La1 Ni1 O2 (P4/mmm), (100) plane strained biaxially by -3%, remaining dimensions unchanged; GGA-PBEsol; lowest zone-centre optic mode frequency (negative when imaginary) 113.7 cm-1
Ca1 La2 O6 V1 (R3̄); PET-OMat-S (machine-learned potential); cell volume per atom 13.8 Å³ per atom
Ca1 O6 Pb1 Sr1 Zr1 (R3), ε = +1.6% along [11̄00], all other strain components zero; HSEsol+SOC; calculated lowest direct bandgap 3.896 eV
LuIr3B2 (P6/mmm); GGA-PBEsol; ρλ figure of merit for c-axis transport 8.131 10⁻¹⁶ Ω m²
ordered Y₃Zn₂Al₀.₅Ga₀.₅ (C2/m); PET-OMAD-S (machine-learned potential); formation energy -0.43 eV per atom
ordered PbS₀.₂₅Se₀.₅Te₀.₂₅ (P4/mmm), (001) plane strained biaxially by +1%, remaining dimensions unchanged; WC; calculated band gap Eg 0.15 eV
TiNbMo (Imma); GGA-PBEsol; bulk resistivity at room temperature 21.6 μΩ·cm
Pd1 Se1 Te1 (Pmn2₁); GGA-PBEsol; λe-ph 0.753; average distance an electron travels between collisions at 300 K 3.627 nm
CuAuAl2S4 (I-4); PBEsol+U; hole effective mass mh* harmonically averaged over directions 0.788 m_e; max. Γ phonon freq. (computed cell) 450.6 cm-1
ordered KLiSe₀.₅Te₀.₅ (P4mm); PET-OMAD-S (machine-learned potential); cell volume per atom 26.4 Å³ per atom
Ga1 Ir2 Mg1 (P4/mmm), +1.5% biaxial strain parallel to (100); SCAN+rVV10; DOS near EF (about ±0.2 eV) 0.277 states/eV per atom; average Fermi velocity 8.866 10⁵ m/s; E(ε) − E(0) 7.625 meV/atom; average in-plane stress (tensile positive) 5.913 GPa
Au1 I2 Rb3 (I4/mmm); MS1; cell volume per atom 50.6 Å³ per atom